Formula & System & Theory & Remark & Result \\
\hline
wurtzite Ga0.67Sc0.33N(0001) capacitor with B-terminated ZrB2(0001) electrodes under short-circuit boundary conditions & 8 cation planes thick, ordered alloy with zigzag chains of the rarer cation, AlB2-type ZrB2 strained to fit the film, abrupt single-domain model, planes counted from the interface that the polarization points away from & r2SCAN+rVV10 & not checked against measurements & density of states at the Fermi level in cation plane 7 0.0060 per eV per cation; density of states at the Fermi level in cation plane 8 0.046 per eV per cation \\
polar o-phase (Pca21) Hf0.5Zr0.5O2(001) with RuAl(110) top and bottom contacts shorted together & 8 cation planes thick, ordered alloy, CsCl-type RuAl strained to fit the film, abrupt single-domain model, polarization counted from cubic fluorite, with 1 O removed for each outermost cation at its top interface, polarized away from the top interface, planes counted from the interface that the polarization points away from & r2SCAN+rVV10 & not checked against measurements & density of states at the Fermi level in cation plane 7 0.0049 per eV per cation; density of states at the Fermi level in cation plane 8 0.091 per eV per cation \\
a shorted capacitor of polar (Pca21) Hf0.5Zr0.5O2 (001) between Zr(0001) electrodes & 8 cation planes thick, ordered alloy, hcp Zr strained to fit the film, abrupt single-domain model, polarization counted from cubic fluorite, polarized from bottom to top, with one O moved from the film's outermost layer into the electrode at the bottom interface, one per 79 Å², neutral cell, planes counted from the interface that the polarization points away from & r2SCAN+rVV10 & not checked against measurements; the electrode is strained by up to 6.6%; an electrode reconstructed & density of states at the Fermi level in cation plane 7 0.021 per eV per cation; density of states at the Fermi level in cation plane 8 0.26 per eV per cation \\
polar Pca2_1 Hf0.5Zr0.5O2(001) slab between the (110) faces of two molybdenum electrodes shorted together & 8 cation planes thick, ordered alloy, bcc Mo strained to fit the film, single domain, polarization counted from cubic fluorite, with Sn in place of all the outermost cations at its top interface, polarized toward the top interface, planes counted from the interface that the polarization points away from & r2SCAN+rVV10 & not checked against measurements; an interface reacted & density of states at the Fermi level in cation plane 7 0.015 per eV per cation; density of states at the Fermi level in cation plane 8 0.13 per eV per cation \\
tetragonal P4mm BaTiO3 (001) grown on a SrO-terminated SrRuO3(001) bottom electrode and capped with an Al(001) top electrode, in short circuit & 17 cation planes thick, ending in TiO2, cubic perovskite SrRuO3 and fcc Al strained to fit the film, abrupt single-domain model, polarized away from the top interface, planes counted from the interface that the polarization points away from & r2SCAN+rVV10 & not checked against measurements; an electrode reconstructed & density of states at the Fermi level in cation plane 7 0.11 per eV per cation; density of states at the Fermi level in cation plane 8 0.0010 per eV per cation; density of states at the Fermi level in cation plane 9 0.049 per eV per cation; density of states at the Fermi level in cation plane 10 0.00047 per eV per cation; density of states at the Fermi level in cation plane 11 0.022 per eV per cation; density of states at the Fermi level in cation plane 12 0.00021 per eV per cation \\
polar Pca2_1 ZrO2(001) slab between the (110) faces of two tungsten electrodes shorted together & 10 cation planes thick, bcc W strained to fit the film, abrupt single-domain model, polarization counted from cubic fluorite, planes counted from the interface that the polarization points away from & r2SCAN+rVV10 & not checked against measurements & density of states at the Fermi level in cation plane 7 4.6e-05 per eV per cation; density of states at the Fermi level in cation plane 8 0.00056 per eV per cation; density of states at the Fermi level in cation plane 9 0.0078 per eV per cation; density of states at the Fermi level in cation plane 10 0.19 per eV per cation \\
shorted FeCAP made of (001)-oriented Pca21 HfO2 and (111)-oriented, titanium-terminated TiN electrodes & 8 cation planes thick, rock-salt TiN strained to fit the film, abrupt single-domain model, polarization counted from cubic fluorite, with 1/2 O removed for each outermost cation at its top interface, polarized away from the top interface, planes counted from the interface that the polarization points away from & r2SCAN+rVV10 & not checked against measurements & density of states at the Fermi level in cation plane 7 0.019 per eV per cation; density of states at the Fermi level in cation plane 8 0.31 per eV per cation \\
wurtzite Al0.67Sc0.33N(0001) film sandwiched between Ti-terminated TiN(111) electrodes under short-circuit conditions & 8 cation planes thick, ordered alloy with zigzag chains of the rarer cation, rock-salt TiN strained to fit the film, abrupt single-domain model, polarized from bottom to top, with one added H atom in the layer of cation plane 6 from the bottom, one per 55 Å², neutral cell, planes counted from the interface that the polarization points away from & r2SCAN+rVV10 & not checked against measurements; the electrode is strained by up to 5.6% & density of states at the Fermi level in cation plane 7 0.0044 per eV per cation; density of states at the Fermi level in cation plane 8 0.015 per eV per cation \\